DFT results

Si(100)-(2×1), with one Br on each dimer atom, one impact of a neutral 25 eV Ne atom, incident along the normal, aimed at a point 0.1 Å from the highest Si atom, on a line that passes 0.77 Å from Br 2.1 Å above the top and 0.10 Å from Si at the top, slab at 0 K, depths below the host's highest atom, negative above it | r2SCAN molecular dynamics (remark: one trajectory, not a mean) | potential energy change at 27.1 fs: 2.45 eV | potential energy change at 33.1 fs: 7.98 eV | potential energy change at 42.5 fs: 4.00 eV | potential energy change at 49.8 fs: 1.40 eV | potential energy change at 63.7 fs: 2.61 eV | potential energy change at 70.6 fs: 3.35 eV
reconstructed bare β-Si3N4(0001), one impact of a neutral 75 eV Ar atom, along the surface normal, targeted 0.1 Å off the highest Si atom, path 0.10 Å from Si (0.6 Å below the top) and 1.66 Å from N (at the top), 0 K slab, depth zero at the host's highest atom, positive downward | r2SCAN molecular dynamics (remark: one trajectory, not a mean) | potential energy change at 34.6 fs: 32.79 eV | potential energy change at 61 fs: 43.00 eV | potential energy change at 84.7 fs: 39.59 eV | potential energy change at 108.2 fs: 31.36 eV | potential energy change at 130.5 fs: 28.68 eV | potential energy change at 171.8 fs: 22.52 eV